DFT results

Task: estimate the HSE06 on r2SCAN geometries result for an In atom (neighbours O at 2.05, 2.07, 2.14, 2.15 and 2.27 Å; nearest metal Ga at 3.04 Å; 5.32 Å from the defect) at an O vacancy (charge +1; the missing O was bonded to 2 In and 1 Ga; nearest metals In at 1.9 Å, In at 2.0 Å, Ga at 2.6 Å, Ga at 2.7 Å and In at 3.5 Å) in InGaZnO4 in the amorphous phase (remark: a learned potential made the glass).
Answer: spin-up minus spin-down s-electron count in the atomic PAW sphere 0.004 electrons, α minus β p-electron population in the atom's PAW sphere 0.003 electrons and d component of the site-projected spin magnetisation (PAW sphere) 0.001 electrons

Task: estimate the PBEsol (partly with r2SCAN force constants) + T-matrix and Boltzmann transport result for interstitial H in zinc-blende GaP (space group F-43m) (charge +1, no free-carrier scattering, 1e20 defects/cm³, 300 K, relaxation-time approximation) (remark: the same calculation in r2SCAN missed its lab check on dopants that give free carriers; the defect's scattering is probably a little low; rough, as an atom is too loosely held to be harmonic).
Answer: ν at 50% cumulative κL 2.4 THz and MFP below which phonons contribute 50% of the lattice thermal conductivity 110 nm

Q: What does HSE give for Hf0.5Zr0.5O2 (polar orthorhombic, No. 29) doped with Y and Ta on 12.5% and 12.5% of the cation sites respectively (stress-free, one quasi-random Hf12Zr12Y4Ta4O64 cell) (remark: not checked against measurements)?
A: The mean electronic dielectric constant is 4.55.

Task: estimate the HSE06-D3(BJ)//r2SCAN+rVV10 result for the reaction SnH4(g) → SnH3* + H* (dissociative adsorption) at neighbouring atoms of two dimers in one row (bare Ge and bare Ge) on clean Si(001)-2x1 (2.36 nm² cell) (remark: not checked against measurements).
Answer: energy of adsorption before reaction, with negative values for bound states -0.70 eV

Q: What does r2SCAN+rVV10 give for a surface Ru atom (bonded to H and 9 Ru; 1.2 Å below the adsorbate-free surface's top heavy atom) beside adsorbed atomic H on Ru(0001) with one hcp-bound O atom per four top-layer Ru atoms (2×2 periodicity) (coverage 0.99 per nm²)?
A: The Ru-H bond distance is 1.87 Å, the smallest bonded Ru–Ru distance is 2.56 Å and the longest Ru–Ru bond length is 2.74 Å.

Q: What does BEEF-vdW on rescaled rev-vdW-DF2 geometries give for a single Sb-for-Ni substitution 4.0 Å under the mixed Ni–Si termination of NiSi(111) (axes b < a < c) (remark: the same calculation in rev-vdW-DF2 missed its lab check on pure metals; metastable, as a structure with a displaced host atom lies over 1 eV lower)?
A: The substitution energy ΔE_sub (Sb source: SbH3 gas minus 3/2 H2, Ni sink: bulk ferromagnetic Ni) is 2.84 eV.

Q: What does harmonic transition-state theory on RPBE//rev-vdW-DF2 give for the decomposition of surface-bound CH2NC to surface-bound CHNC and hydrogen adatom on Co(0001)?
A: The base-10 logarithm of the forward reaction rate constant in s⁻¹ at 200 °C is 6.1, the base-10 logarithm of the forward reaction rate constant in s⁻¹ at 300 °C is 7.2, the base-10 logarithm of the forward reaction rate constant in s⁻¹ at 400 °C is 8.0 and the base-10 logarithm of the per-site reverse rate constant in s⁻¹ at 300 °C and unit coverages is 9.2.

Task: estimate the ωB97M-V//r2SCAN+rVV10 result for the reaction O-[C3H9Si]* + HfCp(NMe2)3 → O-Hf(C5H5)(NMe2)2* + [C3H9Si]NMe2 (HfCp(NMe2)3 = (cyclopentadienyl)tris(dimethylamido)hafnium) at a full inhibitor layer of (dimethylamino)trimethylsilane (bound by SiMe3(NMe2) + H* → SiC3H9* + C2H7N; 2.8 per nm²), less one molecule per cell, on a-SiO2 slab with 4.1 surface OH per nm² (1.45 nm² cell) (remark: not checked against measurements; one patch of a glass that a learned potential made; the slab has a lower form).
Answer: transition-state energy relative to the separated reactants 1.55 eV, energy barrier with respect to the adsorbed state 2.40 eV, ΔE, separated reactants → adsorbed products 0.39 eV and reaction energy from the separated reactants to the separated products -0.34 eV